First-principles data

We ran HSEsol on AlGaSb$_{2}$ (P$\bar{4}$m2) (remark: doubtful: it includes the strain energy of another functional's geometry) and found that its energy of mixing ΔE$_{mix}$ (reference states: GaSb and AlSb, both in space group F$\bar{4}$3m) is 2.811 meV/atom.